Calculated properties

| Crystal | Symmetry | System | Method | Result |
|---|---|---|---|---|
| monoclinic Ba₂Bi₂S₅ | #12 | - | r2SCAN | lattice constant a 14.61 Å; lattice constant b 5.376 Å; lattice constant c 8.506 Å; density 5.185 g/cm³; mean distance to the nearest neighbour 2.859 Å; β of the conventional cell 125.1 ° |
| CdMg2SSe2 | Imm2 | - | PBEsol | volume 25.5 Å³/atom |
| tetragonal Y₃Li₂Ag | #123 | - | r2SCAN+D3(BJ)+SOC | formation energy -0.03 eV/atom |
| orthorhombic Ga₄PAsSb₂ | #25 | -0.75% uniaxial strain along [010] | SevenNet-0+D3(BJ) (machine-learned potential) | energy relative to the unstrained cell 0.220 meV/atom; uniaxial stress, positive in tension -0.401 GPa |
| InGa2AlO6 | R-3 | +0.75% biaxial strain in the (0001) plane | r2SCAN | lattice constant a 5.201 Å; lattice constant c 13.58 Å; density 5.907 g/cm³; mean distance to the nearest neighbour 1.937 Å; shortest distance from In to its first shell of neighbours 2.172 Å; longest distance from In to its first shell of neighbours 2.172 Å |
| rhombohedral MgTi₂C | #160 | - | RPA@r2SCAN | formation energy -0.47 eV/atom |
| cubic Ca₃PbF₈ | #221 | - | HSE06+BSE | binding energy of the lowest direct exciton 1.438 eV; energy of the lowest bright exciton 5.644 eV; refractive index at 589 nm with excitons 1.684 |
| Sr4BaTe5 | I4/mmm | - | PBEsol | elastic constant C13 10.09 GPa; elastic constant C33 84.45 GPa; elastic constant C44 13.74 GPa; Poisson's ratio (Hill average) 0.252; longitudinal speed of sound in a polycrystal 3.530 km/s; transverse speed of sound in a polycrystal 2.033 km/s |